Simulation summary

Crystal & Symmetry & Functional & Result \\
\hline
RbKBi₂O₆(100) & Fm3̄m, #225 & r2SCAN meta-GGA & surface energy σ 0.7 J m-2 \\
Cu₁₃Mg₆Co₄Sb₃O₂₆ & R3, #146 & r²SCAN+U & computed bandgap 0.0 eV \\
Mg₂Ti₆Zn & Fmmm, #69 & r²SCAN+rVV10 & E_form 0.0 eV/atom \\
Li2Cd3Cl8 & C2/m & r2SCAN meta-GGA & compression modulus 28 GPa \\